Calculated properties

| crystal | space group | case | experiment | method | remark | energy of formation [eV/atom] |
|---|---|---|---|---|---|---|
| cubic hafnium oxide | Fm$\bar{3}$m | - | HfO2 (phase not stated): formation enthalpy -1120 kJ/mol (298 K) | DFT (PBE) | doubtful: it includes the strain energy of another functional's geometry | -3.53 |
| LuLiH$_{2}$F$_{2}$ | R3m | - | - | PBE+D3(BJ) | - | -2.00 |
| Cd4SSeTe2 | R3m | - | - | DFT-LDA | doubtful: it includes the strain energy of another functional's geometry | -0.40 |
| Li$_{2}$Ag | R3m | - | - | SCAN | doubtful: it includes the strain energy of another functional's geometry | -0.09 |
| indium monotelluride | P6$_{3}$/mmc | - | InTe (I4/mcm): formation enthalpy -17.2 kcal/mol (298 K) | SevenNet-0+D3(BJ) (machine-learned potential) | - | -0.27 |
| RuTiO$_{4}$ | Cmmm | - | - | MACE-MPA-0 (machine-learned potential) | - | -2.07 |
| Ba$_{3}$Re$_{2}$MnO$_{9}$ | P6$_{3}$/mmc | - | - | PBE+U | - | -2.59 |
| Zr$_{2}$TiN$_{3}$ | C2/m | C2/m ordering, 44% unlike pairs | - | DFT (PBE) | - | -1.70 |
| cesium lithium sulfate | P6$_{3}$ | - | - | DFT (PBE) | - | -1.92 |
| HfSiCSn | P3m1 | - | - | r2SCAN meta-GGA | - | 0.60 |
| Ga$_{4}$Al$_{4}$NP$_{7}$ | Cm | - | - | LAK | doubtful: it includes the strain energy of another functional's geometry | -0.61 |
| Mn$_{6}$BP | C2 | - | - | DFT (PBE) | - | -0.31 |
| Co$_{2}$Ni$_{3}$Al$_{5}$ | Cmmm | - | - | PET-OMat-S (machine-learned potential) | - | -0.63 |
| PtSn2 | P31m | - | - | DFT-LDA | - | -0.37 |
| W2Mo2SeTe7 | Pm | - | - | PBE+D3(BJ) | - | -0.21 |
| Ga6NP5 | C222 | - | - | DFT (PBE) | - | -0.34 |
| CdZn$_{2}$O$_{3}$ | P6$_{3}$mc | - | - | DFT (PBEsol) | - | -1.32 |
| K$_{5}$Sr$_{2}$As$_{3}$ | I4/mmm | - | - | DFT-LDA | - | -0.72 |
| NbMoRuCo | Pmmm | - | - | PET-OMat-S (machine-learned potential) | - | 0.00 |
| ordered CGe$_{2.5}$Si$_{2.5}$ | Pm | - | - | DFT (PBEsol) | - | 0.36 |
| goethite (HFeO$_{2}$) | - | moments aligned ferromagnetically | HFeO2 (goethite, Pnma): formation enthalpy -558.98 kJ/mol (298 K) | r2SCAN+rVV10 | doubtful: it includes the strain energy of another functional's geometry | -1.43 |
| ordered Ta$_{0.5}$Nb$_{0.5}$N | Imm2 | - | - | r2SCAN meta-GGA | - | -1.34 |
| BiSb$_{3}$Se$_{3}$Te$_{3}$ | - | freestanding sheet | - | rSCAN | - | -0.21 |
| ordered In$_{0.5}$Ga$_{0.5}$S$_{0.5}$Se$_{0.5}$ | P$\bar{6}$m2 | - | - | PBE+D3(BJ) | - | -0.54 |